HISS run on wurtzite gallium nitride, Au in an interstitial position, total spin moment of 0 μB in the +1 charge state and 1 μB in the 0 charge state, with a metastable structure in the +1 charge state (remark: this method missed its lab check) finished: charge-state transition level (+1/0) referenced to the VBM = 3.40 eV, charge-state transition level (+1/0) under the CBM = 0.66 eV
r2SCAN with HSE06 band edges run on B-Ta2O5 (C2/c), La on Ta's site (remark: less sure for a partly filled d or f shell; the host's gap is unsure) finished: charge-state transition level (+2/0) referenced to the VBM = 1.15 eV, charge-state transition level (+2/0) under the CBM = 3.59 eV, charge-state transition level (0/-2) referenced to the VBM = 1.59 eV, charge-state transition level (0/-2) under the CBM = 3.15 eV
DD-r2SCAN run on monoclinic hafnia (P2_1/c), W–H defect pair (W_Hf–H_i), lowest formation energy configuration for each q (remark: not checked against measurements) finished: charge-state transition level (0/-1) referenced to the VBM = 5.08 eV, pressure coefficient of the (0/-1) charge transition level with respect to the valence band edge = 45 meV/GPa, pressure coefficient of the depth of the (0/-1) charge transition level below the conduction band edge = -37 meV/GPa
r2SCAN meta-GGA run on gallium interstitial in hydrogenated SiCN glass, 39 at.% hydrogen, average of the lowest-energy sites of the cells (remark: not checked against measurements; the glass is a bond-switching model; charge or spin leaves the guest in some cells; inside a band) finished: charge-state transition level (+3/+2) referenced to the VBM = -0.41 eV, charge-state transition level (+2/+1) referenced to the VBM = -0.41 eV
dielectric-dependent range-separated hybrid r2SCAN run on Ta_Mo–H_ad complex in free-standing monolayer 2H-MoTe2 (remark: the defect holds the carrier little better than the perfect sheet does; the same atoms are lower as another defect; a charge is only barely stable; such values missed their lab check) finished: charge-state transition level (0/-1) referenced to the VBM = 1.82 eV, charge-state transition level (0/-1) under the CBM = 0.09 eV, ε(0/-1) − E_vac = -3.58 eV
HSE06 hybrid DFT run on Ti substituting for S in free-standing monolayer 2H-WS2 (remark: such values missed their lab check) finished: charge-state transition level (+1/0) referenced to the VBM = 0.46 eV, charge-state transition level (+1/0) under the CBM = 1.91 eV, ε(+1/0) − E_vac = -5.66 eV, charge-state transition level (0/-1) referenced to the VBM = 2.22 eV, charge-state transition level (0/-1) under the CBM = 0.14 eV, ε(0/-1) − E_vac = -3.90 eV
G0W0 from r2SCAN + r2SCAN relaxation energies run on α-quartz SiO2 (P3221), interstitial N (remark: a lower state may be missing; the host's gap may be too narrow; a doubtful quasiparticle; not converged with the cell's size; not checked against measurements) finished: charge-state transition level (+2/+1) referenced to the VBM = 1.38 eV
HSE06 hybrid DFT run on Bi substitutional at the Se site of freestanding single-layer 1T-PtSe2 (remark: such values missed their lab check) finished: charge-state transition level (+1/0) referenced to the VBM = 0.18 eV, charge-state transition level (+1/0) under the CBM = 1.80 eV, ε(+1/0) − E_vac = -5.95 eV, charge-state transition level (0/-1) referenced to the VBM = 0.91 eV, charge-state transition level (0/-1) under the CBM = 1.07 eV, ε(0/-1) − E_vac = -5.22 eV
G0W0 from r2SCAN + r2SCAN relaxation energies run on ordered Ga0.125Al0.875N (Cm), Fe in an interstitial position, chemically ordered alloy (remark: a lower state may be missing; less sure for a partly filled d or f shell; an unsure finite-size correction; the host's gap may be too narrow; not converged with the cell's size; not checked against measurements) finished: charge-state transition level (+3/+2) referenced to the VBM = 0.59 eV
DD-RSH-CAM run on zincblende Ge0.5Si0.5 (F-43m), substitutional Ta on the Ge site (remark: spin-orbit coupling matters here, and is left out; less sure for a partly filled d or f shell) finished: charge-state transition level (0/-1) referenced to the VBM = 0.50 eV, charge-state transition level (0/-1) under the CBM = 0.51 eV
r2SCAN with HSE06 band edges run on cubic SrTiO3 (Pm-3m), Ge on Sr's site (remark: the host's gap is unsure) finished: charge-state transition level (+2/0) referenced to the VBM = 2.04 eV, charge-state transition level (+2/0) under the CBM = 1.29 eV
r2SCAN meta-GGA run on monoclinic gallium(III) oxide, substitutional As on the O site, lowest formation energy configuration for each q (remark: its two charges lie on unlike sites or axes; not checked against measurements) finished: charge-state transition level (+1/-1) referenced to the VBM = 2.17 eV, pressure coefficient of the (+1/-1) charge transition level with respect to the valence band edge = 4 meV/GPa, pressure coefficient of the depth of the (+1/-1) charge transition level below the conduction band edge = 41 meV/GPa
r2SCAN meta-GGA run on diamond cubic silicon (Fd-3m), substitutional Mg impurity, lowest formation energy configuration for each q finished: charge-state transition level (-1/-2) referenced to the VBM = 0.59 eV, pressure coefficient of the (-1/-2) charge transition level with respect to the valence band edge = -2 meV/GPa, pressure coefficient of the depth of the (-1/-2) charge transition level below the conduction band edge = -15 meV/GPa
HSE06 hybrid DFT run on Si2ON2 (Cmc21), interstitial Co (remark: a lower state may be missing; less sure for a partly filled d or f shell; a charge may not be stable; the carriers may be the host's own; the host's gap may be too narrow; this method missed its lab check) finished: charge-state transition level (-2/-3) referenced to the VBM = 6.51 eV, charge-state transition level (-2/-3) under the CBM = 0.08 eV
DD-r2SCAN run on 4H-silicon carbide (P6_3mc), Si interstitial, total spin moment of 0 μB in the +4 charge state and 1 μB in the +3 charge state, with a metastable structure in the +3 charge state (remark: one charge is never the lowest (negative U); an unsure charge correction) finished: charge-state transition level (+4/+3) referenced to the VBM = 1.94 eV, charge-state transition level (+4/+3) under the CBM = 1.57 eV
r2SCAN with HSE06 band edges + a hydrogenic model with r2SCAN's band mass run on wurtzite ZnO (P63mc), F on O's site (remark: the host's gap may be too narrow; this method missed its lab check) finished: charge-state transition level (+1/0) referenced to the VBM = 2.51 eV, charge-state transition level (+1/0) under the CBM = 0.03 eV
DD-RSH-CAM run on alpha-silicon nitride, substitutional Pb on the Si site, Wyckoff 6c, CN = 4 (N), d_avg = 1.74 Å (remark: spin-orbit coupling matters here, and is left out) finished: charge-state transition level (0/-2) referenced to the VBM = 4.18 eV, charge-state transition level (0/-2) under the CBM = 3.07 eV
r2SCAN meta-GGA run on Zn interstitial in hydrogenated amorphous silicon nitride (a-SiN:H, 20 at.% H), average of the lowest-energy sites of the cells (remark: not checked against measurements; the glass is a bond-switching model; the guest binds to a flaw of the glass in some cells) finished: charge-state transition level (+2/0) referenced to the VBM = 1.42 eV
DD-PBE0 on r2SCAN geometries run on Ba interstitial in a-Si3N4, average of the lowest-energy sites of the cells (remark: not checked against measurements; a learned potential made the glass; the guest binds to a flaw of the glass in some cells; a charge between them is left out, as it didn't stay on the guest) finished: charge-state transition level (+2/0) referenced to the VBM = 2.07 eV
G0W0 from r2SCAN + r2SCAN relaxation energies run on carbon (Fd-3m), substitutional Mg impurity (remark: an unsure finite-size correction; the host's gap may be too narrow; not converged with the cell's size; not checked against measurements) finished: charge-state transition level (-1/-2) referenced to the VBM = 3.29 eV
r2SCAN+rVV10 with HSE06 band edges + a hydrogenic model with r2SCAN's band mass run on 2H-tungsten diselenide (P6_3/mmc), Na in an interstitial position (remark: a lower state may be missing) finished: charge-state transition level (+1/0) referenced to the VBM = 1.45 eV, charge-state transition level (+1/0) under the CBM = 0.06 eV
HSE06 hybrid DFT run on monoclinic zirconium dioxide (P2_1/c), substitutional Si on the Zr site, total spin moment of 1 μB in the +1 charge state and 0 μB in the 0 charge state, with a metastable structure in the 0 charge state (remark: it has rearranged away from the named sites) finished: charge-state transition level (+1/0) referenced to the VBM = 1.04 eV, charge-state transition level (+1/0) under the CBM = 4.25 eV
dielectric-dependent range-separated hybrid r2SCAN run on molybdenum adatom on free-standing monolayer hexagonal BN (remark: the electrons may not be bound; such values missed their lab check) finished: charge-state transition level (0/-1) referenced to the VBM = 7.07 eV, ε(0/-1) − E_vac = -0.78 eV
DD-RSH-CAM + a hydrogenic model with r2SCAN's band mass run on α-tin monoxide (P4/nmm), substitutional Er on the Sn site (remark: an unsure finite-size correction; the host's gap may be too wide; this method missed its lab check; 4f levels left out) finished: charge-state transition level (+1/0) referenced to the VBM = 0.49 eV, charge-state transition level (+1/0) under the CBM = 0.01 eV
HSE06 hybrid DFT run on HfZrO4 (Pc), interstitial H, net spin 0 μB at charge +1 and 1 μB at charge 0 (remark: one charge is never the lowest (negative U)) finished: charge-state transition level (+1/0) referenced to the VBM = 5.27 eV, charge-state transition level (+1/0) under the CBM = 0.35 eV
HSE06 hybrid DFT run on PZO (Pbam), substitutional Sn on the Pb site, lattice site 4g, 4 bonds to O averaging 2.50 Å (remark: the host's gap is unsure) finished: charge-state transition level (+2/0) referenced to the VBM = 1.40 eV, charge-state transition level (+2/0) under the CBM = 2.49 eV
dielectric-dependent range-separated hybrid r2SCAN run on V_Mo vacancy in freestanding 1L-MoS2 (2H phase) at biaxial strain ε = +2% (tensile) (remark: a charge is only barely stable; such values missed their lab check) finished: charge-state transition level (-1/-2) referenced to the VBM = 2.18 eV, charge-state transition level (-1/-2) under the CBM = 0.06 eV, ε(-1/-2) − E_vac = -4.32 eV
r2SCAN+rVV10 + SOC run on Cu substitutional at the Sn site of freestanding single-layer 1T-SnS2 (remark: the same atoms are lower as another defect; such values missed their lab check) finished: charge-state transition level (+2/+1) referenced to the VBM = -0.35 eV, charge-state transition level (+2/+1) under the CBM = 2.31 eV, ε(+2/+1) − E_vac = -7.46 eV, charge-state transition level (+1/0) referenced to the VBM = 0.40 eV, charge-state transition level (+1/0) under the CBM = 1.55 eV, ε(+1/0) − E_vac = -6.71 eV
G0W0 from r2SCAN + r2SCAN+rVV10 relaxation energies run on ordered In0.75Al0.25As (P-43m), substitutional P on the In site, chemically ordered alloy (remark: spin-orbit coupling matters here, and is left out; not converged with the cell's size; not checked against measurements) finished: charge-state transition level (+2/+1) referenced to the VBM = 0.72 eV, charge-state transition level (+1/0) referenced to the VBM = 0.93 eV
G0W0 from r2SCAN + r2SCAN relaxation energies run on rutile (titanium dioxide), Mo in an interstitial position (remark: a lower state may be missing; the guest may have taken a host atom's site; less sure for a partly filled d or f shell; an unsure finite-size correction; the host's gap is unsure; not converged with the cell's size; not checked against measurements) finished: charge-state transition level (+6/+5) referenced to the VBM = 2.40 eV
HSE06 hybrid DFT run on InGaZnO4 (P2/m), Li on Zn's site next to a vacancy of O, with its cations ordered, on the O site with 3 In + 1 Zn neighbours at a mean 2.12 Å, net spin 1 μB at charge 0 and 0 μB at charge -1 (remark: one charge is never the lowest (negative U)) finished: charge-state transition level (0/-1) referenced to the VBM = 2.86 eV, charge-state transition level (0/-1) under the CBM = 0.16 eV
G0W0 from r2SCAN + r2SCAN relaxation energies run on rhombohedral YOF (R-3m), interstitial Cu (remark: a lower state may be missing; less sure for a partly filled d or f shell; an unsure finite-size correction; the carriers may be the host's own; a charge may not be stable; the host's gap may be too narrow; not converged with the cell's size; not checked against measurements) finished: charge-state transition level (+3/+2) referenced to the VBM = 0.77 eV